1. BaCa2F10Sr2 (I4/mmm): r2SCAN shear modulus 33.8 GPa, Young's modulus 88.2 GPa, Poisson ratio 0.31, density 4.10 g/cm³, hydrostatic bulk modulus 75.7 GPa, universal anisotropy index 0.24
2. AcCuSb2 (P4/nmm): r2SCAN+rVV10 colour CIELAB (L*) 70, colour CIELAB (a*) 1, colour CIELAB (b*) -6, colour CIELAB (C*) 6
3. AlMgO4Sc (Imma): r2SCAN field gradient Vzz (Mg) 0.73 ×10²¹ V/m², field gradient's asymmetry (Mg) 0.24, quadrupole coupling size (Mg) 3.51 MHz, highest NQR line (Mg) 1.04 MHz, field gradient Vzz (Sc) 1.71 ×10²¹ V/m², field gradient's asymmetry (Sc) 0.81
4. BNiO4Sc (Pmc2_1): r2SCAN+U elastic constant (C11) 239 GPa, elastic constant (C12) 104 GPa, elastic constant (C13) 94.4 GPa, elastic constant (C22) 312 GPa, elastic constant (C23) 130 GPa, elastic constant (C33) 277 GPa
5. Ba2Se5Ti (P2_1/c): r2SCAN+rVV10 elastic constant (C11) 58.5 GPa, elastic constant (C12) 33.2 GPa, elastic constant (C13) 24.1 GPa, elastic constant (C22) 54.0 GPa, elastic constant (C23) 23.3 GPa, elastic constant (C33) 77.9 GPa
6. CuPdV3 (I4mm): r2SCAN elastic constant (C11) 193 GPa, elastic constant (C12) 146 GPa, elastic constant (C13) 131 GPa, elastic constant (C33) 234 GPa, elastic constant (C44) 78.2 GPa, elastic constant (C66) 89.5 GPa
7. Ni14CuGa (Amm2): r2SCAN volume 10.7 Å³/atom
8. AgAu4Ta (P4/mmm): r2SCAN states at Fermi level with spin-orbit coupling 0.43 per eV per atom